DFT results

Si: the Si(001) surface with 1 B, 2 P and 2 H added, and 2 Si removed, structure 2a97d2 by r2SCAN -> energy from the start -2.38 eV